Computed values

Calculations on a bilayer of HfSSe (S-Hf-Se from the bottom) on GaSe midway between AbbA BaC and AbbA CbA stacking (stacking sequence read from the bottom up, capital letters denote anions, lattice-matched by strain) with DFT-LDA (remark: not checked against measurements) yield an energy relative to AbbA BaC stacking of 4.64 meV per unit cell, an interlayer spacing between the facing atomic planes of 3.099 Å and an electrostatic potential step (vacuum above minus below) of -125.3 mV.